First-principles data

an adlayer of NH on Si-terminated PtSi(011) (axes b < a < c), 1.58 nm² cell
functional: rev-vdW-DF2
remark: not checked against measurements; the surface itself rearranges; may be far too high, as forms that rebuild the surface were set aside
E$_{form}$ per adsorbate (mean, 10.1 nm⁻², reference states NH$_3$(g), H$_2$(g)): 0.24 eV
E$_{form}$ per adsorbate (mean, 13.3 nm⁻², reference states NH$_3$(g), H$_2$(g)): 0.47 eV

ethylcyclopentadienyl adlayer on the mixed Ni/Si-terminated NiSi(111) surface, 1.54 nm² cell
functional: optB88-vdW//rev-vdW-DF2
remark: not checked against measurements
E$_{form}$ per adsorbate (mean, 0.6 nm⁻², reference states CH$_4$(g), H$_2$(g)): 5.13 eV
E$_{form}$ per adsorbate (mean, 1.3 nm⁻², reference states CH$_4$(g), H$_2$(g)): 5.14 eV
E$_{form}$ per adsorbate (mean, 1.9 nm⁻², reference states CH$_4$(g), H$_2$(g)): 5.16 eV
E$_{form}$ per adsorbate (mean, 2.6 nm⁻², reference states CH$_4$(g), H$_2$(g)): 5.17 eV
E$_{form}$ per adsorbate (mean, 3.2 nm⁻², reference states CH$_4$(g), H$_2$(g)): 5.72 eV

an adlayer of Cp on Si-terminated ZrSi2(021) (axes c < a < b), 1.53 nm² cell
functional: optB88-vdW//rev-vdW-DF2
remark: not checked against measurements; at best metastable in rev-vdW-DF2; a forced packing, past saturation
E$_{form}$ per adsorbate (mean, 6.6 nm⁻², reference states CH$_4$(g), H$_2$(g)): 6.40 eV

adsorbed CH on the Si-terminated (112) surface of tetragonal MoSi$_2$, 1.24 nm² cell
functional: rev-vdW-DF2
remark: not checked against measurements; the surface itself rearranges
E$_{form}$ per adsorbate (mean, 4.8 nm⁻², reference states CH$_4$(g), H$_2$(g)): 1.04 eV
E$_{form}$ per adsorbate (mean, 6.5 nm⁻², reference states CH$_4$(g), H$_2$(g)): 1.08 eV
E$_{form}$ per adsorbate (mean, 8.1 nm⁻², reference states CH$_4$(g), H$_2$(g)): 1.14 eV
E$_{form}$ per adsorbate (mean, 10.5 nm⁻², reference states CH$_4$(g), H$_2$(g)): 1.32 eV
E$_{form}$ per adsorbate (mean, 12.1 nm⁻², reference states CH$_4$(g), H$_2$(g)): 1.53 eV

CH$_3$C-covered N-terminated ε-TaN(10$\bar{1}$1) surface, 1.12 nm² cell
functional: RPBE//rev-vdW-DF2
remark: not checked against measurements; the surface itself rearranges
E$_{form}$ per adsorbate (mean, 10.7 nm⁻², reference states CH$_4$(g), H$_2$(g)): 3.25 eV

atomic chlorine adsorbed as a layer on Co(0001), 0.85 nm² cell
functional: r2SCAN+rVV10//rev-vdW-DF2
remark: not checked against measurements
average formation energy per adsorbate with respect to Cl$_2$ gas, 1.2 adsorbates/nm²: -2.71 eV
average formation energy per adsorbate with respect to Cl$_2$ gas, 2.4 adsorbates/nm²: -2.71 eV
average formation energy per adsorbate with respect to Cl$_2$ gas, 4.7 adsorbates/nm²: -2.66 eV
average formation energy per adsorbate with respect to Cl$_2$ gas, 5.9 adsorbates/nm²: -2.62 eV
average formation energy per adsorbate with respect to Cl$_2$ gas, 7.1 adsorbates/nm²: -2.56 eV
average formation energy per adsorbate with respect to Cl$_2$ gas, 8.2 adsorbates/nm²: -2.50 eV

overlayer of CH$_3$CH(CH$_2$)CH$_3$ on Al-terminated RuAl(100), 1.07 nm² cell
functional: RPBE//rev-vdW-DF2
remark: not checked against measurements
E$_{form}$ per adsorbate (mean, 0.9 nm⁻², reference states CH$_4$(g), H$_2$(g)): 2.91 eV
E$_{form}$ per adsorbate (mean, 1.9 nm⁻², reference states CH$_4$(g), H$_2$(g)): 2.92 eV
E$_{form}$ per adsorbate (mean, 2.8 nm⁻², reference states CH$_4$(g), H$_2$(g)): 2.94 eV
E$_{form}$ per adsorbate (mean, 3.7 nm⁻², reference states CH$_4$(g), H$_2$(g)): 3.08 eV
E$_{form}$ per adsorbate (mean, 4.7 nm⁻², reference states CH$_4$(g), H$_2$(g)): 3.57 eV
E$_{form}$ per adsorbate (mean, 5.6 nm⁻², reference states CH$_4$(g), H$_2$(g)): 4.15 eV

(CH$_3$)$_3$CN adlayer on the Mo(110) surface, 1.75 nm² cell
functional: rev-vdW-DF2
remark: not checked against measurements
adsorbate formation energy, averaged over all adsorbates at 0.6/nm², with respect to CH$_4$(g), NH$_3$(g) and H$_2$(g): 0.67 eV
adsorbate formation energy, averaged over all adsorbates at 1.1/nm², with respect to CH$_4$(g), NH$_3$(g) and H$_2$(g): 0.64 eV
adsorbate formation energy, averaged over all adsorbates at 1.7/nm², with respect to CH$_4$(g), NH$_3$(g) and H$_2$(g): 0.63 eV
adsorbate formation energy, averaged over all adsorbates at 2.3/nm², with respect to CH$_4$(g), NH$_3$(g) and H$_2$(g): 0.61 eV
adsorbate formation energy, averaged over all adsorbates at 2.9/nm², with respect to CH$_4$(g), NH$_3$(g) and H$_2$(g): 0.76 eV
adsorbate formation energy, averaged over all adsorbates at 3.4/nm², with respect to CH$_4$(g), NH$_3$(g) and H$_2$(g): 0.96 eV

an adlayer of Me-amd on Ru(10-15), 1.69 nm² cell, Me-amd: N,N'-dimethylacetamidinate
functional: rev-vdW-DF2
remark: not checked against measurements; a forced packing, past saturation
adsorbate formation energy, averaged over all adsorbates at 4.7/nm², with respect to CH$_4$(g), NH$_3$(g) and H$_2$(g): 3.71 eV

overlayer of CH$_3$CH(CH$_2$)CH$_3$ on Al-terminated Al$_3$Ta(110), 1.4 nm² cell
functional: optB88-vdW//rev-vdW-DF2
remark: not checked against measurements
E$_{form}$ per adsorbate (mean, 5.0 nm⁻², reference states CH$_4$(g), H$_2$(g)): 2.28 eV
E$_{form}$ per adsorbate (mean, 5.7 nm⁻², reference states CH$_4$(g), H$_2$(g)): 2.67 eV

adlayer of Cp on Al/Ir-terminated IrAl(110), 1.02 nm² cell
functional: r2SCAN+rVV10//rev-vdW-DF2
remark: not checked against measurements; a forced packing, past saturation
E$_{form}$ per adsorbate (mean, 4.9 nm⁻², reference states CH$_4$(g), H$_2$(g)): 6.58 eV

adlayer of EtCp on Si-terminated CoSi2(111), 1.12 nm² cell
functional: r2SCAN+rVV10//rev-vdW-DF2
remark: not checked against measurements; the surface itself rearranges; the thin slab's top layer has slid
E$_{form}$ per adsorbate (mean, 4.5 nm⁻², reference states CH$_4$(g), H$_2$(g)): 7.56 eV

an adlayer of NiCp on Ni(111), 0.85 nm² cell
functional: rev-vdW-DF2
remark: not checked against measurements
E$_{form}$ per adsorbate (mean, 1.2 nm⁻², reference states Ni(s), CH$_4$(g), H$_2$(g)): 5.20 eV
E$_{form}$ per adsorbate (mean, 2.4 nm⁻², reference states Ni(s), CH$_4$(g), H$_2$(g)): 5.23 eV
E$_{form}$ per adsorbate (mean, 3.5 nm⁻², reference states Ni(s), CH$_4$(g), H$_2$(g)): 5.21 eV
E$_{form}$ per adsorbate (mean, 4.7 nm⁻², reference states Ni(s), CH$_4$(g), H$_2$(g)): 5.58 eV

Al(CH$_3$) adlayer on the Ir(111) surface, 1.03 nm² cell
functional: optB88-vdW//rev-vdW-DF2
remark: not checked against measurements
E$_{form}$ per adsorbate (mean, 9.7 nm⁻², reference states Al(s), CH$_4$(g), H$_2$(g)): -1.36 eV

SiH adlayer on the Rh(211) surface, 1.07 nm² cell
functional: RPBE//rev-vdW-DF2
remark: at best metastable in rev-vdW-DF2
E$_{form}$ per adsorbate (mean, 16.9 nm⁻², reference states SiH$_4$(g), H$_2$(g)): -0.74 eV

adsorbed CH on the Si-terminated (112) surface of tetragonal WSi$_2$, 1.24 nm² cell
functional: rev-vdW-DF2
remark: not checked against measurements; the surface itself rearranges
E$_{form}$ per adsorbate (mean, 4.8 nm⁻², reference states CH$_4$(g), H$_2$(g)): 0.95 eV
E$_{form}$ per adsorbate (mean, 6.4 nm⁻², reference states CH$_4$(g), H$_2$(g)): 1.03 eV
E$_{form}$ per adsorbate (mean, 8.0 nm⁻², reference states CH$_4$(g), H$_2$(g)): 1.11 eV
E$_{form}$ per adsorbate (mean, 8.8 nm⁻², reference states CH$_4$(g), H$_2$(g)): 1.15 eV
E$_{form}$ per adsorbate (mean, 11.3 nm⁻², reference states CH$_4$(g), H$_2$(g)): 1.51 eV